Computed values

derived from r²SCAN and from the RPA on the volume (on r²SCAN's orbitals) gives Ca₂CN₂Cl₂ (C2/m) a shrinkage by the RPA of 1.0 %.
derived from r²SCAN and from the RPA on the volume (on r²SCAN's orbitals) predicts that SnCs₂I₄Cl₂ (C2/m) has a shrinkage by the RPA of 6.1 %.